Calculated properties

monoclinic HfO2 in P21/c, Sn on Hf's site next to Sn on Hf's site, charge 0 by r2SCAN (remark: such values missed their lab check, which had only other elements) => defect-induced change in the 4f binding energy of one hafnium atom 3.2 Å from the center of the defect (initial-state model, relative to the perfect crystal) 0.03 eV, defect-induced change in the 4f binding energy of one hafnium atom 4.2 Å from the center of the defect (initial-state model, relative to the perfect crystal) -0.12 eV, defect-induced change in the 4f binding energy of one hafnium atom 4.4 Å from the center of the defect (initial-state model, relative to the perfect crystal) -0.04 eV